With HSEsol, we obtain for SnMoS2Se2 (space group Cm) a calculated band gap of 0.00 eV.
Calculations on manganese silver oxide (Mn2AgO4) (space group Fd-3m) with r²SCAN yield a magnetic moment per atom of 1.00 μB per atom.
With PET-OMat-S (machine-learned potential), we obtain for ZrSi3O8 (space group R3m) (at 1.5 gigapascals) a cell volume per atom of 19.9 Å^3/atom.
With GGA-PBE, we obtain for PdCuIn (space group P3m1) a ΔHf of -0.20 eV per atom.
Calculations on AgPbLaTeO6 (space group F-43m) with GGA-PBEsol yield a cell volume per atom of 14.1 Å^3/atom.
With SevenNet-0 (machine-learned potential), we obtain for VTaCN (space group P3m1) a Voigt–Reuss–Hill shear modulus of 90.63 GPa, a VRH-averaged elastic modulus E of 246.0 GPa, an elastic stiffness coefficient c11 of 432.0 GPa, an elastic stiffness coefficient c12 of 206.6 GPa, an elastic stiffness coefficient c13 of 166.7 GPa and an elastic stiffness coefficient c33 of 669.1 GPa.
Calculations on a two-dimensional crystal of germanium(IV) selenide with HSE yield an ionization potential (IP) of 5.64 eV.
With RPBE, we obtain for Al4SbP3 (space group P-43m) a calculated band gap of 0.61 eV.
Calculations on rubidium azide (space group P4/mmm) with LDA yield a calculated band gap of 3.59 eV.
With PET-MAD-S 1.6 (machine-learned potential), we obtain for the Lu-Au-In compound Lu6AuIn (space group Pm-3) a lowest optical-branch frequency at the BZ center (negative for an imaginary mode) of 13.62 cm-1.
With SevenNet-l3i5 (machine-learned potential), we obtain for YScAlN3 (space group P3m1) an elastic stiffness coefficient c44 of 102.0 GPa, a νH of 0.281, a speed of sound (longitudinal, polycrystalline) of 7.907 km/s, a polycrystalline transverse sound velocity of 4.365 km/s and a Debye temperature from elastic wave velocities of 640.3 K.
With GGA-PBE, we obtain for KYHf2O6 (space group Fm-3m) a νH of 0.269, a speed of sound (longitudinal, polycrystalline) of 6.427 km/s, a polycrystalline transverse sound velocity of 3.616 km/s and a Debye temperature from elastic wave velocities of 497.4 K.
Calculations on V2SSe3 (space group P3m1) (-1% biaxial strain in the (0001) plane) with r2SCAN+rVV10 yield a magnetic moment per atom of 0.32 μB per atom.
With PBE+D3(BJ), we obtain for WSTe (space group R3m) (remark: without LO-TO splitting) a highest optical phonon frequency at Γ of 396 cm-1.
With SevenNet-l3i5 (machine-learned potential), we obtain for barium ruthenium niobium oxide (Ba2RuNbO6) (space group P4/mmm) ((110) plane strained biaxially by +3%) a cell volume per atom of 14.4 Å^3/atom.
Calculations on niobium arsenide (Nb2As3) (space group C2/m) with GGA-PBEsol yield a cell volume per atom of 18.6 Å^3/atom.